Simulation summary

- double perovskite ScSr2SbO6 in No. 14, Co on the Sc site: r2SCAN with HSE06 band edges (remark: further charges may be stable) acceptor ionization energy (1-/0) 2.28 eV, trap depth Ec − Et (1-/0) 3.42 eV, trap level Et − Ev (2-/1-) 4.95 eV, trap depth Ec − Et (2-/1-) 0.75 eV
- Sc0.25V0.75Ni2Sn in No. 225, disordered solid solution: r2SCAN meta-GGA ΔEf -0.25 eV per atom
- baddeleyite (zirconia), W interstitial: HSE06 hybrid DFT (remark: further charges may be stable) trap level Et − Ev (5+/6+) 1.02 eV, trap depth Ec − Et (5+/6+) 4.23 eV, trap level Et − Ev (4+/5+) 2.03 eV, trap depth Ec − Et (4+/5+) 3.23 eV, trap level Et − Ev (3+/4+) 2.52 eV, trap depth Ec − Et (3+/4+) 2.74 eV
- tetragonal ordered Mg0.5Hg0.5Te in No. 122, self-trapped hole (STH): r2SCAN+rVV10 (remark: no self-trapped carrier was found) stabilisation energy of the self-trapped state 0.00 eV
- wurtzite indium nitride in No. 186, P on the N site, in equilibrium with the phases into which the crystal would decompose: r2SCAN with HSE06 band edges formation energy at the VBM for charge state +3 2.13 eV, formation energy at the VBM for charge state +2 2.14 eV, formation energy at the VBM for charge state +1 1.90 eV, formation energy at the VBM for charge state 0 1.78 eV
- HfZrO4, In migration by the interstitial mechanism, ordered ferroelectric, charge +3: RPA+ on HSE06's orbitals (remark: r2SCAN's barrier changed by +0.40 eV from the smaller supercell to the larger, so it may not be converged in the cell's size; r2SCAN's value in the smaller cell, where this and the later corrections are taken, differs from the larger cell's by 0.41 eV; this method missed its lab check) Em along [1 0 0] 2.24 eV
- diamond-cubic silicon in No. 227, interstitial W (W(i)) diffusion, singly positive, unpaired electrons: 1: r2SCAN meta-GGA (remark: If the spin changes on the way, to 3 unpaired electrons, the barrier in r2SCAN could be as low as 2.05 eV; If the spin changes on the way, to 3 unpaired electrons, the barrier in HSE06 could be as low as 1.92 eV) migration energy (Em) for three-dimensional transport 2.16 eV
- monoclinic Sc5SbSe5 in No. 12: r2SCAN meta-GGA calculated band-gap energy 0.00 eV
- β-Si3N4 in P63/m, P on Si's site next to Si on N's site: HSE06 hybrid DFT (remark: some electrons of P_Si–Si_N(-3) may be the host's own; P_Si–Si_N can rearrange into a lower defect) total magnetic moment in charge state -3 1 μ_B
- α-gallium germanium telluride, Sb on the Te site: r2SCAN+rVV10 with HSE06 band edges acceptor ionization energy (1-/0) 0.03 eV, trap depth Ec − Et (1-/0) 0.87 eV
- rhombohedral Ca2P2Se6 in No. 148: r2SCAN+rVV10 layer thickness between outermost atomic planes 3.51 Å, layer strain upon isolation from the bulk -0.2 %, interlayer d-spacing of the bulk 6.72 Å, minimum interatomic separation between neighbouring layers 3.84 Å
- tetragonal CuAg2PSe4 (001) surface in No. 82, terminated by Cu (out of AgCu) over 2 Se, from the bulk band edges: HSE06 hybrid DFT E_vac − E_VBM 5.52 eV
- tetragonal Ga3Nd5 (101) surface in No. 140, terminated by Nd over Nd and Ga and, on the other side, terminated by Nd over Ga: r2SCAN meta-GGA average surface formation energy 1.01 J m⁻², isotropic part of the mean tensile surface stress 0.7 N/m
- monoclinic ScNiLa2O6 (010) surface in No. 14, terminated by O over O and La2NiScO2, from the bulk band edges: r2SCAN+U EA 4.91 eV
- chalcopyrite ZnSiAs2 in I-42d, interstitial As: r2SCAN with HSE06 band edges E_ZPL (electron capture, initial charge +1) 1.00 eV, structural relaxation energy after a defect of charge +1 captures an electron 0.86 eV
- Mo8O23 in P2/c, (001) surface, ending in half a plane of O over MoO, half a plane of O and 2 O, from the bulk band edges: r2SCAN+U E_vac − E_VBM 6.94 eV
- orthorhombic InBiBa2Se5 in No. 36, La on the Ba site, site 4a at 0 0.11 0: HSE06 hybrid DFT trap level Et − Ev (0/1+) 1.78 eV, donor ionization energy (0/1+) 0.00 eV
- monoclinic MnMg2Te3 (33-1) surface in No. 9, terminated by MnMg2Te3 over MnMg2Te3, from the bulk band edges: r2SCAN+rVV10 E_vac − E_VBM 5.95 eV
- monoclinic ordered Mg0.5Cd0.5O in No. 8, Cd monovacancy, site 2a at 0.51 0 0.51, in the growth that favours it most: r2SCAN with HSE06 band edges formation energy at the VBM for charge state +2 3.43 eV, formation energy at the VBM for charge state -1 5.16 eV, formation energy at the VBM for charge state -2 7.17 eV
- cubic lead titanate (211) surface in No. 221, terminated by a half layer of O over PbTiO: r2SCAN meta-GGA Δz of surface O (positive away from the slab center) 0.43 Å
- monoclinic Ca6Te5Se (10-1) surface in No. 12, terminated by Ca over Ca4Te5Se, from the bulk band edges: r2SCAN+rVV10 EA 2.83 eV
- YAG (YAG) in No. 230, O monovacancy, in the growth that favours it most: r2SCAN with HSE06 band edges (remark: further charges may be stable) formation energy at the VBM for charge state +2 -6.13 eV, formation energy at the VBM for charge state +1 -2.58 eV, formation energy at the VBM for charge state 0 1.42 eV
- monoclinic C12H16CaK2N12O16 in No. 12, N antisite on the O site, site 8j at 0.2 0.15 0.68: r2SCAN+rVV10 with HSE06 band edges emission linewidth at 300 K for electron capture by the 0 charge state 1.18 eV
- orthorhombic silver metagermanate (010) surface in No. 19, terminated by O over O and AgGe, from the bulk band edges: HSE06 hybrid DFT E_vac − E_VBM 6.31 eV
- C18H10N4O4Zn in P-1: r2SCAN+rVV10 layer thickness between outermost atomic planes 19.56 Å, interlayer d-spacing of the bulk 13.45 Å, minimum interatomic separation between neighbouring layers 1.98 Å
- cubic ordered ZnSe0.75S0.25 in No. 215, S antisite on the Se site, in the growth that favours it most: r2SCAN with HSE06 band edges formation energy at the VBM for charge state 0 0.07 eV
- Sr4BiI5 in C2/m, Bi vacancy: r2SCAN+rVV10 with HSE06 band edges (remark: further charges may be stable) trap level Et − Ev (1+/2+) 0.32 eV, trap depth Ec − Et (1+/2+) 1.66 eV, trap level Et − Ev (0/1+) 1.88 eV, donor ionization energy (0/1+) 0.11 eV
- monoclinic C8H5CuN2O2 in No. 14: r2SCAN+rVV10 energy cost of exfoliation per unit area (ΔE_exf) 16.0 meV Å⁻², exfoliation energy per atom 22 meV per atom, IE (monolayer) 3.54 eV, monolayer electron affinity χ 2.62 eV, layer thickness between outermost atomic planes 6.80 Å
- monoclinic Bi4Rh7S4 in No. 12: r2SCAN meta-GGA ΔEf -0.40 eV per atom
- monoclinic tin(IV) selenite in No. 14, Al on the Sn site: r2SCAN with HSE06 band edges (remark: further charges may be stable) acceptor ionization energy (1-/0) 1.20 eV, trap depth Ec − Et (1-/0) 3.75 eV
- rock-salt MgS in Fm-3m, Dy on Mg's site: r2SCAN with HSE06 band edges (remark: further charges may be stable) zero-phonon line for hole capture in charge state 0 3.58 eV, dFC (hole capture, initial charge state 0) 0.42 eV, mean phonon energy ħω for hole capture at q = 0 42 meV, lower bound on the Huang–Rhys factor S for hole capture in charge state 0 9.9, classical hole capture barrier (q = 0) 5.99 eV, luminescence peak if a centre of charge 0 captures a hole radiatively 3.17 eV
- Cd2Si2AsP3 in C2, C on P's site, site 2b at 0 0.29 0.5, in the growth that favours it most: r2SCAN with HSE06 band edges formation energy at the VBM for charge state 0 2.82 eV, formation energy at the VBM for charge state -1 2.84 eV